Q: What does r2SCAN+rVV10//rev-vdW-DF2 give for adsorbed MoO2Br2 on tetragonal MoSi2(112) (Si termination, 6.5 Br/nm² preadsorbed) (1.24 nm² cell) (remark: the same calculation in rev-vdW-DF2 missed its lab check on clean surfaces; the surface itself rearranges; it may split as it lands; the layer has a lower arrangement that the search missed)?
A: The energy of adsorption (negative = exothermic) is -2.35 eV.

Task: estimate the rev-vdW-DF2//r2SCAN+rVV10 result for SiF4 on a free-standing WS2 monolayer (coverage 0.72 per nm², intact) (remark: not checked against measurements).
Answer: adsorption energy, defined as E(adsorbate/surface) − E(surface) − E(free adsorbate) -0.20 eV

Task: estimate the optB88-vdW//rev-vdW-DF2 result for adsorbed MoBr4 on the Si-terminated (110) surface of Mo3Si at a preadsorbed Si coverage of 8.9 atoms nm⁻² (1.35 nm² cell) (remark: the same calculation in rev-vdW-DF2 missed its lab check on clean surfaces; an adsorbed state may be short-lived).
Answer: energy of adsorption (negative = exothermic) -2.40 eV

Q: What does r2SCAN+rVV10 give for the ClF3/β-Si3N4(0001) adsorption system with site densities of 6.0 per nm² for OH and 6.0 per nm² for NH (coverage 0.67 per nm², intact) (remark: not checked against measurements; the surface is metastable, as it has a lower form; at best metastable, as a reacted form is lower in r2SCAN+rVV10)?
A: The adsorption energy, defined as E(adsorbate/surface) − E(surface) − E(free adsorbate) is -0.63 eV.

Q: What does r2SCAN+rVV10//rev-vdW-DF2 give for Rh(Me-amd)(CO)2 adsorbed on Rh(111) precovered with 5.1 C2H5 per nm² (1.57 nm² cell, Me-amd: N,N'-dimethylacetamidinate) (remark: the same calculation in rev-vdW-DF2 missed its lab check on clean surfaces; a ligand is bound by another atom than usual; the slab's lower magnetic state isn't used)?
A: The energy of adsorption (negative = exothermic) is -2.23 eV and the change in adsorbate binding energy from the clean surface (positive = weakened, negative = strengthened) is 1.99 eV.

Task: estimate the r2SCAN+rVV10//rev-vdW-DF2 result for H2/RhSi(011) (MnP-type, b < a < c setting, Si-terminated) with 15.2 H/nm² preadsorbed (1.58 nm² cell) (remark: the same calculation in rev-vdW-DF2 missed its lab check on clean surfaces).
Answer: energy of adsorption (negative = exothermic) -0.05 eV and change in adsorbate binding energy from the clean surface (positive = weakened, negative = strengthened) 0.00 eV

Q: What does ωB97M-V//r2SCAN+rVV10 give for Ru(EtCp)2 adsorbed on bare GaN(10-10) (coverage 0.55 per nm², intact) (remark: not checked against measurements; partly dissociated, with a bond stretched by over 18%)?
A: The adsorption energy, defined as E(adsorbate/surface) − E(surface) − E(free adsorbate) is -1.97 eV.

Task: estimate the rev-vdW-DF2//r2SCAN+rVV10 result for CO on SH/H-terminated Ge(100)-(2×1), one of each per dimer, with the SH groups all on one side of the dimer row (coverage 0.78 per nm², intact) (remark: not checked against measurements).
Answer: adsorption energy, defined as E(adsorbate/surface) − E(surface) − E(free adsorbate) -0.12 eV

Task: estimate the r2SCAN+rVV10//rev-vdW-DF2 result for Ni(dmap)2 adsorbed on Al/Ni-terminated NiAl(110) precovered with 7.3 CH3 per nm² (1.64 nm² cell, dmap: 1-dimethylamino-2-propoxide) (remark: the same calculation in rev-vdW-DF2 missed its lab check on clean surfaces).
Answer: energy of adsorption (negative = exothermic) -0.85 eV

Q: What does optB88-vdW//rev-vdW-DF2 give for SiH4 on the Si-terminated (10-12) surface of TaSi2 precovered with 15.7 F/nm² (1.53 nm² cell) (remark: the same calculation in rev-vdW-DF2 missed its lab check on clean surfaces; the surface itself rearranges; the layer rearranges into a lower form than its reference; an adsorbed state may be short-lived; it may split as it lands; the layer has a lower arrangement that the search missed; the search may have missed a lower arrangement of the layer; may include a further rebuilding of the surface)?
A: The energy of adsorption (negative = exothermic) is -0.35 eV.

Task: estimate the r2SCAN+rVV10//rev-vdW-DF2 result for MoO2Cl2 adsorbed on Mo(321) precovered with 7.2 Cl per nm² (1.11 nm² cell) (remark: the same calculation in rev-vdW-DF2 missed its lab check on clean surfaces; the layer rearranges into a higher form than its reference, and a lower one may exist).
Answer: energy of adsorption (negative = exothermic) -3.92 eV

Q: What does optB88-vdW//rev-vdW-DF2 give for the Pt(CH2CHCH2)2/Pt(111) adsorption system (remark: the same calculation in rev-vdW-DF2 missed its lab check)?
A: The energy of adsorption (negative = exothermic) is -3.29 eV and the E_f [reference phases: Pt(s), CH4(g), H2(g)] is 4.27 eV.

Task: estimate the rev-vdW-DF2 result for IrF6 adsorbed on Ir(211) already carrying 7.3 NH adsorbates per square nanometre (1.09 nm² cell) (remark: this method missed its lab check on clean surfaces; includes a transfer of charge that depends on the cell, and is probably overstated).
Answer: energy of adsorption (negative = exothermic) -3.20 eV

Task: estimate the optB88-vdW//rev-vdW-DF2 result for TiCpCl3 adsorbed on Si-terminated C54-TiSi2(111) precovered with 13.9 H per nm² (1.36 nm² cell) (remark: the same calculation in rev-vdW-DF2 missed its lab check on clean surfaces; the surface itself rearranges; may include a further rebuilding of the surface).
Answer: energy of adsorption (negative = exothermic) -0.74 eV and change in adsorbate binding energy from the clean surface (positive = weakened, negative = strengthened) -0.02 eV

Task: estimate the optB88-vdW//rev-vdW-DF2 result for CH3I adsorbed on Ni/Si-terminated NiSi(010) (axes b < a < c) (remark: the same calculation in rev-vdW-DF2 missed its lab check).
Answer: energy of adsorption (negative = exothermic) -0.68 eV and ΔE_form with CH4, HI and H2 gases as the energy reference -0.05 eV

Task: estimate the r2SCAN+rVV10 result for MgCp2 adsorbed on bare TiN(100) (coverage 0.86 per nm², intact) (remark: this method missed its lab check; partly dissociated, with a bond stretched by over 18%).
Answer: adsorption energy, defined as E(adsorbate/surface) − E(surface) − E(free adsorbate) -1.07 eV

Task: estimate the r2SCAN+rVV10//rev-vdW-DF2 result for Ru(C6H6)(chd) adsorbed on Al-terminated RuAl(100) precovered with 14.9 Al per nm² (1.61 nm² cell, chd: 1,3-cyclohexadiene) (remark: the same calculation in rev-vdW-DF2 missed its lab check on clean surfaces; the layer is metastable).
Answer: energy of adsorption (negative = exothermic) -0.81 eV and change in adsorbate binding energy from the clean surface (positive = weakened, negative = strengthened) -0.14 eV

Q: What does RPBE-D3//r2SCAN+rVV10 give for NF3 on rutile SnO2(110) with a fluorinated surface of 4.7 terminal and 4.7 bridging F per nm² (coverage 0.78 per nm², intact) (remark: not checked against measurements; depends on the slab's thickness)?
A: The adsorption energy, defined as E(adsorbate/surface) − E(surface) − E(free adsorbate) is -0.10 eV.

Task: estimate the ωB97M-V//r2SCAN+rVV10 result for RuO4 on clean monoclinic HfO2(001) (coverage 0.95 per nm², intact) (remark: not checked against measurements; the surface is metastable, as it has a lower form; a bond of the surface opens).
Answer: adsorption energy, defined as E(adsorbate/surface) − E(surface) − E(free adsorbate) -4.13 eV

Task: estimate the RPBE-D3//r2SCAN+rVV10 result for Me3Si-N(CH3)2 on the bare InAs(110) surface (coverage 0.64 per nm², intact) (remark: the same calculation in r2SCAN+rVV10 missed its lab check).
Answer: adsorption energy, defined as E(adsorbate/surface) − E(surface) − E(free adsorbate) -0.85 eV

Q: What does HSE06-D3//r2SCAN+rVV10 give for SiF4 on pristine hexagonal wurtzite ZnO(10-10) (coverage 0.75 per nm², intact) (remark: not checked against measurements)?
A: The adsorption energy, defined as E(adsorbate/surface) − E(surface) − E(free adsorbate) is -1.91 eV.

Task: estimate the optB88-vdW//rev-vdW-DF2 result for the Al(CH3)Cl2 adsorbate on the CoAl(110) slab with mixed Al–Co termination and a pre-existing Al adlayer of 13.2 atoms/nm² (0.91 nm² cell) (remark: the same calculation in rev-vdW-DF2 missed its lab check on clean surfaces; a bond is so stretched that an adsorbate may be little more than its pieces).
Answer: energy of adsorption (negative = exothermic) -2.15 eV

Q: What does r2SCAN+rVV10//rev-vdW-DF2 give for NO on the Si-terminated (111) surface of CoSi2 precovered with 5.4 N/nm² (1.12 nm² cell) (remark: the same calculation in rev-vdW-DF2 missed its lab check on clean surfaces; the surface itself rearranges; the layer rearranges into a higher form than its reference, and a lower one may exist; the layer has a lower arrangement that the search missed; may include a further rebuilding of the surface; the layer is metastable)?
A: The energy of adsorption (negative = exothermic) is -2.69 eV.

Q: What does RPBE-D3//r2SCAN+rVV10 give for Pt(MeCp)Me3 adsorbed on chlorinated rutile TiO2(110), with 2.6 terminal Cl and 2.6 bridging Cl per nm² (coverage 0.87 per nm², intact) (remark: not checked against measurements; depends on the slab's thickness)?
A: The adsorption energy, defined as E(adsorbate/surface) − E(surface) − E(free adsorbate) is -0.91 eV.

Q: What does HSE06-D3//r2SCAN+rVV10 give for Hf(NMe2)4 adsorbed on bare monoclinic ZrO2(001) (coverage 0.93 per nm², intact) (remark: not checked against measurements; partly dissociated, with a bond stretched by over 18%; the clean slab may have lower forms)?
A: The adsorption energy, defined as E(adsorbate/surface) − E(surface) − E(free adsorbate) is -4.88 eV.

Q: What does r2SCAN+rVV10 in VASP give for PH3/α-cristobalite SiO2(101) with 4.9 Si–H nm⁻² (coverage 0.61 per nm², intact) (remark: not checked against measurements)?
A: The adsorption energy, defined as E(adsorbate/surface) − E(surface) − E(free adsorbate) is -0.19 eV.

Task: estimate the r2SCAN+rVV10 result for HCOOH adsorbed on bare Si0.5Ge0.5(100), with buckled dimers (p(2×2)) (coverage 0.82 per nm², intact) (remark: this method missed its lab check; one random arrangement of the alloy).
Answer: adsorption energy, defined as E(adsorbate/surface) − E(surface) − E(free adsorbate) -1.25 eV

Task: estimate the r2SCAN+rVV10//rev-vdW-DF2 result for SiCl4 adsorbed on Ni-terminated δ-Ni2Si(100) (axes b < a < c) precovered with 22.9 Ni per nm² (1.05 nm² cell) (remark: the same calculation in rev-vdW-DF2 missed its lab check on clean surfaces; may include the slab's own magnetism).
Answer: energy of adsorption (negative = exothermic) -1.08 eV and change in adsorbate binding energy from the clean surface (positive = weakened, negative = strengthened) 0.06 eV

Q: What does HSE06-D3//r2SCAN+rVV10 give for HBr on clean Si(111)-(2×2) with adatoms and rest atoms (coverage 0.65 per nm², intact) (remark: the same calculation in r2SCAN+rVV10 missed its lab check; at best metastable, as a reacted form is lower in r2SCAN+rVV10)?
A: The adsorption energy, defined as E(adsorbate/surface) − E(surface) − E(free adsorbate) is -0.41 eV.

Task: estimate the rev-vdW-DF2 result for SiH4 on the Si-terminated (10-12) surface of NbSi2 precovered with 16.9 Nb/nm² (1.53 nm² cell) (remark: this method missed its lab check on clean surfaces; the surface itself rearranges; the layer rearranges into a lower form than its reference; an adsorbed state may be short-lived; it may split as it lands; the layer is metastable).
Answer: energy of adsorption (negative = exothermic) -2.32 eV

Q: What does RPBE//rev-vdW-DF2 give for CH3OH* on Ru(10-15) at an EtCp precoverage of 1.8 nm⁻² (1.69 nm² cell) (remark: the same calculation in rev-vdW-DF2 missed its lab check on clean surfaces)?
A: The energy of adsorption (negative = exothermic) is 0.04 eV.

Q: What does optB88-vdW//rev-vdW-DF2 give for CH3 adsorbed on Al-terminated γ-TiAl(110) precovered with 4.4 N(CH3)2 per nm² (1.37 nm² cell) (remark: the same calculation in rev-vdW-DF2 missed its lab check on clean surfaces)?
A: The energy of adsorption (negative = exothermic) is -1.77 eV and the change in adsorbate binding energy from the clean surface (positive = weakened, negative = strengthened) is 0.12 eV.